[HSE] F-43m GaN(100) on F-43m SiC(100), fit 2: VBM of GaN relative to SiC = -0.37 eV [expt.: the interface of GaN with SiC: valence band offset 0.48 eV (in size, (0001) face, type II, capacitance-voltage)]
[r²SCAN with HSE06 band edges] Al in contact with amorphous SiO2 (remark: a learned potential made the glass; doubtful): p-type barrier height = 5.33 eV
[r²SCAN] amorphous Mg0.9Zr0.1O1.1 on GaN (remark: a learned potential made the glass): density ρ of the insulating film = 3.234 g/cm^3, insulator ε∞ = 3.061
[r²SCAN+rVV10 with HSE06 band edges] hexagonal La(0001) on monoclinic HfO2(10-1) (remark: this method failed a lab check: a barrier's change between two metals on one substrate): n-type barrier height = 1.08 eV, p-type barrier height = 4.58 eV
[r²SCAN+rVV10] TmTl(110) on CaF2(110): minimum atom–atom distance between film and substrate = 2.31 Å, interfacial dipole energy = 3.19 eV
[r²SCAN] crystalline W3TiN4 in contact with amorphous HfSiO4, with 7 O/nm² at the interface (remark: a learned potential made the glass; this method failed its lab check): metal gate effective work function = 5.823 eV
[a dielectric-dependent hybrid + spin-orbit coupling] LaAlO3–NaNbO3 heterointerface (substrate: NaNbO3(001)): VBM of LaAlO3 relative to NaNbO3 = 0.203 eV, theoretical band gap Eg of LaAlO3 = 5.391 eV, theoretical band gap Eg of NaNbO3 = 3.531 eV
[r²SCAN] crystalline NbZrC2 on amorphous ZrO2 (remark: a learned potential made the glass; this method failed its lab check): metal gate effective work function = 3.918 eV
[r²SCAN+rVV10 with HSE06 band edges] Gd3GaO6(110)/SrSiO3(11-1) interface (remark: 4f levels left out): VBM of Gd3GaO6 relative to SrSiO3 = 1.60 eV, CBM of Gd3GaO6 relative to SrSiO3 = 0.47 eV
[r²SCAN] CoSi2 on Si(111), with segregated Ca: interfacial energy γ = 0.61 J/m2
[r²SCAN+rVV10] TiSi2(010) [Fddd] on SrAg5(0001): interface separation energy = 2.00 J/m2, minimum atom–atom distance between film and substrate = 2.47 Å, work function of TiSi2 minus that of SrAg5 = 0.45 eV
[r²SCAN+rVV10 with HSE06 band edges] MoSSe on MoSe2 (remark: this method failed a lab check: barrier for holes): VBM of MoSe2 relative to MoSSe = -0.031 eV
[r²SCAN+rVV10] WSi2(001) on MgAl2O4(110): minimum atom–atom distance between film and substrate = 1.68 Å, interfacial dipole energy = 0.31 eV
[r²SCAN+rVV10] Ag2ZnSnS4(103) on BaAl2Te4(100): interface separation energy = 0.48 J/m2, minimum atom–atom distance between film and substrate = 2.84 Å, interfacial dipole energy = 0.86 eV
[r²SCAN+rVV10] Bi2OS2(001) on CuScO2(11-20): interface separation energy = 0.83 J/m2, minimum atom–atom distance between film and substrate = 2.67 Å, interfacial dipole energy = 0.49 eV
[r²SCAN+rVV10] La(001) in contact with diamond-type C(111): interfacial spacing d = 2.16 Å